ordered Sr0.5Ca0.5F2 (P4/mmm, No. 123) by PBEsol → elastic tensor component C44 29.70 GPa
wurtzite CdO, biaxially strained by -1% in the (0001) plane by r2SCAN → computed gap between the highest occupied and lowest unoccupied levels 0.128 eV
ordered InP0.4As0.2Sb0.4 (Cm, No. 8), neutral In vacancy (V_In) (next to 1 As and 3 Sb), pure-element reservoirs, 30-atom supercell by PBEsol (remark: doubtful) → defect formation enthalpy ΔH_f 1.6 eV
PbSeO3 (P21/m), (001) surface, 19.2 Å film by PBE → E_vac − E_CBM 2.7 eV
SnGeSeTe (Pm), sheet, 2 layers by HSE06@PBE (remark: doubtful) → VBM depth below vacuum 5.0 eV
NbWAl6 (P4/mmm) by r2SCAN → E_form -0.3 eV per atom
MgCd3Zn4O8 (Cm), neutral Zn vacancy (site 3 of 3), 32-atom cell by PBEsol (remark: doubtful: the moment doesn't fit the electron count, so bands are partly filled on this k-mesh) → M_tot per cell 1.8 μB, max. atomic spin moment m_s 0.303 μB
matlockite-type BaFBr (P4/nmm), neutral Br interstitial, 24-atom cell, from the pure elements by r2SCAN+rVV10 (remark: doubtful: it includes the strain energy of another functional's geometry) → defect formation enthalpy ΔH_f 2.7 eV